Computed values

methylated amorphous SiO2 (a model of SiOCH), with 2.8 Si-CH3 and 1.4 OH per nm², reaction O-[C3H9Si]* + Si(NCO)4 → O-Si(NCO)3* + [C3H9Si]NCO at a full inhibitor layer of (dimethylamino)trimethylsilane (bound by SiMe3(NMe2) + H* → SiC3H9* + C2H7N; 0.7 per nm²), 1.45 nm² cell | r2SCAN+rVV10 (remark: one patch of a glass that a learned potential made; the slab may have a lower form) | shorter forming-or-breaking Si-N distance at the TS: 1.79 angstrom | longer reacting Si-N distance at the transition state: 2.04 angstrom | shorter forming-or-breaking Si-O distance at the TS: 1.90 angstrom | longer reacting Si-O distance at the transition state: 2.13 angstrom